First-principles data

| Compound | Symmetry | Case | Method | r2SCAN E_ads(H2O, molecular) [eV] |
|---|---|---|---|---|
| Pd5Pb2 | P4/mmm | (112) surface | r2SCAN | -0.38 |
| MnCo5Ge3 | P63/mcm | (10-10) surface | r2SCAN | -0.48 |
| TiPd3In | P4/mmm | (001) face | r2SCAN | -0.36 |
| FeGa4 | Im-3m | (100) surface | r2SCAN | -0.53 |
| Li7Pb2 | P-3m1 | (0001) face | r2SCAN | -0.68 |
| TiVB4 | P6/mmm | (10-12) face | r2SCAN | -0.69 |
| La3Mn4Sn4 | Immm | (011) face | r2SCAN | -0.90 |
| PtBiSb | P213 | (100) face | r2SCAN | -0.22 |
| Gd2Al3 | R-3m | (0001) face | r2SCAN | -0.85 |
| ordered Hf0.5Zr0.5C | P4/mmm | (110) face | r2SCAN | -0.69 |
| BiIn2Te3 | P-3m1 | (01-12) face | r2SCAN | -0.44 |
| ZrPt2Cu | Pmmn | (100) face | r2SCAN | -1.03 |
| MnCo10B3 | Fm-3m | (111) face | r2SCAN | -0.65 |
| AcAu3Si | I4mm | (112) surface | r2SCAN | -0.93 |
| LaNi2In2 | C2/m | (310) face | r2SCAN | -0.72 |
| MgCoSi2 | Cmcm | (110) surface | r2SCAN | -1.02 |
| YFe2Ge2 | I4/mmm | (103) face | r2SCAN | -0.82 |
| Cu8Ag | I4/mmm | (001) face | r2SCAN | -0.35 |
| Y3Zr2N4 | P-3m1 | (0001) face | r2SCAN | -0.84 |
| D019 MoRh3 | P63/mmc | (0001) face | r2SCAN | -0.76 |
| Ti4RhAg | P4/mmm | (001) face | r2SCAN | -0.85 |
| SrCu2Al3 | P6/mmm | (10-10) face | r2SCAN | -0.73 |
| W3NiB3 | Cmcm | (130) face | r2SCAN | -0.85 |
| L12 MnZn3 | Pm-3m | (111) surface | r2SCAN | -0.37 |
| NbW4 | R-3m | (11-20) face | r2SCAN | -0.83 |
| HfTi2N2 | Immm | (103) surface | r2SCAN | -0.73 |
| LaNi2Si | R-3m | (10-14) surface | r2SCAN | -0.87 |
| Ta2Cr2C3 | C2/m | (31-1) face | r2SCAN | -0.86 |
| Rh5Sn | Cmmm | (131) surface | r2SCAN | -0.49 |
| CsCl-type GdCd | Pm-3m | (110) surface | r2SCAN | -0.81 |
| GeAsTe2 | P4/mmm | (113) surface | r2SCAN | -0.35 |
| Nb6RuPd | Pm-3 | (100) face | r2SCAN | -0.96 |